Computed values

DFT (r2SCAN) run on ZrSn3O8 (space group #3) finished: E_f = -2.30 eV atom⁻¹
DFT (r2SCAN) run on ZrRhGe (space group #62) finished: E_f = -1.00 eV atom⁻¹
DFT (r2SCAN) run on SbO(PO4) (space group #15) finished: E_f = -1.94 eV atom⁻¹
DFT (r2SCAN) run on Hf5Cd2Sn3B6 (space group #160) finished: E_f = -0.67 eV atom⁻¹
DFT (r2SCAN) run on ZrIr2Si2 (space group #129) finished: E_f = -1.00 eV atom⁻¹
DFT (PBEsol) run on ZrPtAu (space group #62) finished: E_f = -0.90 eV atom⁻¹
r2SCAN+rVV10 run on YAgS2 (space group #62) finished: E_f = -1.57 eV atom⁻¹
DFT (r2SCAN) run on BaCaSiS4 (space group #62) finished: E_f = -1.81 eV atom⁻¹
r2SCAN+rVV10 run on HgInGaS4 (space group #82) finished: E_f = -0.64 eV atom⁻¹
r2SCAN+rVV10 run on CsLaZnTe3 (space group #63) finished: E_f = -1.35 eV atom⁻¹
DFT (r2SCAN) run on Rb2SrBr4 (space group #5) finished: E_f = -2.17 eV atom⁻¹
DFT (r2SCAN) run on LaScSe3 (space group #62) finished: E_f = -2.18 eV atom⁻¹
DFT (r2SCAN) run on UV2Si2C (space group #123) finished: E_f = -0.61 eV atom⁻¹
hybrid DFT (HSE06) run on Tl2Zn3S4 (space group #21) finished: E_f = -0.66 eV atom⁻¹
r2SCAN+rVV10 run on Ti9Mo2Re6Cd2 (space group I4/mmm) finished: E_f = -0.29 eV atom⁻¹
DFT (r2SCAN) run on ThZnPN (space group #129) finished: E_f = -1.32 eV atom⁻¹